First-principles data

tetragonal TaFeNiAl intermetallic (space group I-4m2) by DFT-r2SCAN → electronic DOS in a window of about ±0.4 eV centered on the Fermi energy 0.302 states/eV per atom, near-E_F spin polarization 44.38 %, largest single-site spin moment (m_max) 1.426 μ_B
tetragonal CsKRb2Li4Te4 (space group I4mm) by DFT-PBEsol (remark: without LO-TO splitting) → highest-frequency Γ mode without LO–TO splitting 320 cm^-1
monoclinic Na2ThBr2I4 (space group C2/m) by DFT-PBEsol → min. optical phonon freq. at Γ (imag. as negative) 23.66 cm^-1, mean electronic dielectric constant ε_∞ 3.406, directionally averaged long-wavelength refractive index 1.846
trigonal cobalt aluminum silicide (Co2Al2Si) (space group P-3m1) by r²SCAN-L → computed VBM–CBM gap 0.00 eV